Computed values

DFT-PBEsol gives ordered In$_{0.75}$Ga$_{0.25}$Sb [Cm] (remark: doubtful) an elastic-constant Debye temperature T$_{D}$ of 196.3 K.
optB88-vdW predicts that ordered PtS$_{0.5}$Se$_{0.5}$Te [Pm] has an elastic-constant Debye temperature T$_{D}$ of 216.9 K.